First-principles data

formula; symmetry; system; functional; a [Å]; c lattice constant [Å]; calculated density [g cm⁻³]; mean nearest-neighbour distance [Å]; shortest Ti–neighbor distance in the first coordination shell [Å]; maximum distance from Ti to its first-shell neighbors [Å]
Ti4Ni4In2BiSb; I-4; -1.5% (001) biaxial strain; HSE; 5.824; 11.99; 8.056; 2.521; 2.492; 3.072